Calculated properties

According to rev-vdW-DF2//r2SCAN+rVV10, the reaction H(g) → H(surface) on Ir(111) slab, initially bare, with H surface coverage of 1.3 atoms per square nanometre (0.76 nm² cell) (remark: r2SCAN+rVV10 missed its lab check) has an avg. reaction energy, zero to current coverage of -2.93 eV.

According to PBEsol ΔSCF on r2SCAN geometries, C_{i} in 4H-silicon carbide (P63mc) (4H polytype, charge -2, on the C site with 4 Si at 1.89 Å, atom: C with 1 C at 1.47 Å and 4 Si at 1.70 to 2.24 Å, part of the defect) (remark: such values missed their lab check) has a C 1s binding energy minus its site-averaged value in the defect-free lattice of -2.38 eV.

At the HSE06 ΔSCF on r2SCAN+rVV10 geometries level, a surface Zn atom (bonded to 4 O; 1.2 Å below the adsorbate-free surface's top heavy atom; one of 3 alike) beside the adsorbed product of the step O-H* + GaEt3 → O-GaEt2* + C2H6 on hydroxylated (0001) surface of wurtzite ZnO with 5.6 bridging OH groups per nm² (coverage 0.92 per nm²) (remark: its lab check passed, but had no case like this; the slab has an unscreened polarization field; the slab's own field lowers the top's lines by roughly 0.2 eV against the substrate's; its calibration, in a metal, may not carry over; the product may have lower forms) shows a BE(Zn 2p3/2) relative to E_vac of the surface prior to adsorption (single-line experimental calibration) of 1024.72 eV.

At the optB88-vdW//r2SCAN+rVV10 level, the reaction RuCp2 → C10H9Ru* + H* (by C-H scission, with the H going to the surface's N; RuCp2 = bis(cyclopentadienyl)ruthenium) at a full inhibitor layer of bis(dimethylamino)dimethylsilane (bound by SiMe2(NMe2)2 → SiC4H12N* + C2H6N*; 1.1 per nm²), less one molecule per cell, on bare (100) face of TiN (1.78 nm² cell) (remark: not checked against measurements) shows an E_TS relative to the separated reactants of 0.14 eV, an activation energy E_a referenced to the adsorbed state of 1.02 eV, a transition-state energy difference between the inhibited and uninhibited surfaces (inhibited − uninhibited, each at its best site) of -0.17 eV and a ΔE_rxn (separated reactants → adsorbed products) of -0.16 eV.

According to RPBE ΔSCF on r2SCAN+rVV10 geometries, a C atom (bonded to 3 H and Al; one of 2 alike) of intact adsorbed AlMe2(OiPr) on Ru(0001) surface with a 1/4 ML p(2×2) oxygen adlayer in hcp hollow sites (coverage 0.99 per nm²) (remark: not checked against measurements) has a C 1s binding energy plus adsorbate-free surface work function, minus the 1s binding energy of C bonded to 3 H and Al in gaseous dimethylaluminium isopropoxide of -1.74 eV.

According to PBE0-D3(BJ)//ωB97X-D3(BJ), the gas-phase dissociative electron attachment e⁻ + tBuI → tBu⁻ + I (parent molecule: tert-butyl iodide) (remark: not checked against measurements) has a thermodynamic threshold (T = 0 K) of 2.44 eV.

According to r2SCAN+rVV10, Ti5 cluster on Ti(0001) (lowest form found, unreacted with the surface) (remark: this method missed its lab check; the slab's magnetism may be an artefact) has an energy per atom to break the cluster up completely into isolated adatoms on the surface of 0.13 eV, a binding energy of one atom to the rest of the adsorbed cluster, relative to an isolated adatom (positive if bound) of 0.21 eV, a formation energy per atom with respect to bulk metal of 0.55 eV, a mean adsorption energy per atom relative to free atoms (positive = exothermic) of 4.33 eV and an energy to split into supported clusters of 3 and 2 atoms of 0.38 eV.

According to DFT-r2SCAN, a freestanding 0.47 nm (10-10) film of osmium (P63/mmc) (4 atomic layers, both faces Os-terminated and cut 0.79 Å above the next layer) has a relaxed interlayer distance between layers 1 and 2 from the top of 0.582 Å, a relaxed interlayer distance between layers 2 and 3 from the top of 1.639 Å and a relaxed interlayer distance between layers 3 and 4 from the top of 0.582 Å.

According to ωB97M-V//ωB97X-D3(BJ), the gas-phase dissociation AlMe2(OH)⁻ → AlMe2 + OH⁻ (remark: not checked against measurements; the ion is at best metastable) has a dissociation energy at 0 K of 3.74 eV.

According to transition-state theory on rev-vdW-DF2//r2SCAN+rVV10, the reaction O-H* + HfCl4 → O-HfCl3* + HCl at a full inhibitor layer of hexanethiol (bound by HexSH + OH* → C6H13S* + H2O; 4.2 per nm²), less one molecule per cell, on a-HfO2 slab with 6.7 surface OH per nm² (1.19 nm² cell, gas at 10 Pa) (remark: not checked against measurements; a higher saddle may lie on the way; an unconfirmed saddle; one patch of a glass that a learned potential made; with estimated vibrations) has an Arrhenius activation energy of the reaction from the adsorbed state at 250 °C of 0.64 eV, a log k (base 10, k in s⁻¹) for the surface reaction from the adsorbed state at 250 °C of 7.0, a log10 of the rate constant of the reverse reaction in s⁻¹ at 250 °C of 10.2 and a log10 of the reactive sticking probability at 250 °C of 0.0.

According to r2SCAN + spin-orbit coupling, YNi2Si2 (I4/mmm) (remark: not checked against measurements) has a squared Drude plasma frequency (ħω_p)² along a of 21.0 eV² and a ħ²ω_p² (Drude, E ∥ c) of 34.5 eV².

At the HSE06 on r2SCAN geometries level, a Ga atom (neighbours O at 1.81, 1.87 and 1.89 Å; H at 1.53 Å; nearest metal Ga at 3.04 Å; 1.53 Å from the defect) at interstitial H (charge -1; as H on metal; nearest metals Ga at 1.5 Å, In at 2.3 Å, Zn at 2.5 Å, Zn at 2.5 Å and Zn at 3.1 Å) in amorphous In-Ga-Zn oxide (In:Ga:Zn = 1:1:4) (remark: such values missed their lab check; a learned potential made the glass; usually not the lowest form at this charge; includes a lasting rearrangement of the glass) shows a ⁷¹Ga quadrupolar coupling constant C_Q of -20.9 MHz and a η_Q of 0.25.

According to r2SCAN+rVV10, vacancy-compensated Ni-doped Pca2₁ ZrO2, Ni on 9.38% of cation sites and vacancies on 4.69% of O sites (stress-free, one quasi-random Zr29Ni3O61 cell) has an average Bader charge of Ni of 1.30 e, an average Bader charge of Zr of 2.68 e and an average Bader charge of O of -1.34 e.

According to ωB97M-V//r2SCAN+rVV10, the reaction AlBr3* → Al vacancy + AlBr3(g) at a top Al atom (originally bonded to 2 O and 2 F) on a-Al2O3 surface, F surface density 7.2 nm⁻² (1.11 nm² cell) (remark: not checked against measurements; a state may be metastable; one patch of a glass that a learned potential made; the surface is metastable, as it has a lower form) has an etch product desorption energy of 1.75 eV.

At the B2GP-PLYP-D3(BJ)//ωB97X-D3(BJ) level, the gas-phase ion-pair formation e⁻ + ZnMeF → ZnMe⁺ + F⁻ + e⁻ (remark: not checked against measurements) shows a thermodynamic threshold (T = 0 K) of 9.38 eV.

At the HISS level, an O-vacancy defect near the SiO2–4H-SiC(1-100) interface (4.6 Å into the amorphous SiO2 from interface 2, at a site bonded to 2 Si) (remark: one site in one model; shallow levels aren't counted) shows a lowest-formation-energy charge state with the Fermi level at the valence band edge of 4H-SiC of 2 e and a stable defect charge in the n-type limit (E_F = E_CBM) of 4H-SiC of 0.00 e.